Simulation summary

Within r2SCAN meta-GGA, La6InSn2 in #189 is found to have a unit-cell edge length a of 8.758 Å, a c lattice constant of 4.601 Å, a ρ of 6.442 g/cc and an average distance from each atom to its closest neighbor of 3.325 Å.